DFT results

compound, functional, remark, result
"orthorhombic GeS (100)/tetragonal SnO2 (101), fit 2", r²SCAN+rVV10, -, interfacial work of separation 0.804 J/m²; closest atomic contact across the interface 1.90 Å; interfacial dipole shift -0.974 eV
hexagonal BN (0001)/rhombohedral MoS2 (0001), r²SCAN+rVV10, -, interfacial work of separation 0.368 J/m²; closest atomic contact across the interface 3.32 Å; interfacial dipole shift -0.207 eV
orthorhombic Si2N2O (110)/tetragonal Ba2ZrO4 (110), r²SCAN+rVV10, -, interfacial work of separation 2.15 J/m²; closest atomic contact across the interface 1.62 Å; interfacial dipole shift 2.09 eV
cubic K3AuO (110)/cubic SrF2 (110), r²SCAN+rVV10, -, interfacial work of separation 0.828 J/m²; closest atomic contact across the interface 2.41 Å; interfacial dipole shift -2.04 eV
"cubic Pt (111)/hexagonal NiAs (10-11), fit 4", r²SCAN+rVV10, -, interfacial work of separation 3.13 J/m²; closest atomic contact across the interface 2.38 Å; contact potential difference Φ(Pt) − Φ(NiAs) 1.15 eV
"hexagonal La (0001)/cubic CsPbF3 (100), fit 2", r²SCAN+rVV10, this method failed a lab check: work of separation, interfacial work of separation 1.31 J/m²
cubic Ta (100)/tetragonal Sr3SiO5 (101), r²SCAN+rVV10, this method failed a lab check: work of separation, interfacial work of separation 1.69 J/m²
cubic TiPtGe (100)/tetragonal ZrO2 (001), r²SCAN+rVV10, -, interfacial work of separation 1.30 J/m²; closest atomic contact across the interface 2.07 Å; interfacial dipole shift 0.388 eV
tetragonal Ba3SiO5 (110)/rhombohedral ZnSnF6 (01-12), r²SCAN+rVV10, -, interfacial work of separation 1.63 J/m²; closest atomic contact across the interface 1.87 Å; interfacial dipole shift -3.88 eV
cubic Pt (111)/cubic YPt2 (111), r²SCAN+rVV10, -, interfacial work of separation 4.54 J/m²; closest atomic contact across the interface 2.60 Å; contact potential difference Φ(Pt) − Φ(YPt2) 2.09 eV
"orthorhombic AgCuS (110)/orthorhombic Bi2Al4O9 (001), fit 2", r²SCAN+rVV10, -, interfacial work of separation 0.532 J/m²; closest atomic contact across the interface 1.86 Å; interfacial dipole shift 1.21 eV
cubic CuS2 (100)/cubic SrTiO3 (100), r²SCAN+rVV10, this method failed a lab check: work of separation, interfacial work of separation 0.694 J/m²
cubic Au (111)/cubic K2O (111), r²SCAN+rVV10, this method failed a lab check: work of separation, interfacial work of separation 0.661 J/m²
hexagonal Li3P (10-10)/hexagonal MoSe2 (0001), r²SCAN+rVV10, -, interfacial work of separation 0.322 J/m²; closest atomic contact across the interface 2.64 Å; interfacial dipole shift -1.10 eV
cubic Mg2Si (110)/cubic ScAuSn (110), r²SCAN+rVV10, -, interfacial work of separation 2.32 J/m²; closest atomic contact across the interface 2.69 Å; interfacial dipole shift -0.654 eV
tetragonal SrO2 (001)/trigonal Ge2Sb2Te5 (0001), r²SCAN+rVV10, -, interfacial work of separation 0.352 J/m²; closest atomic contact across the interface 3.29 Å; interfacial dipole shift -0.142 eV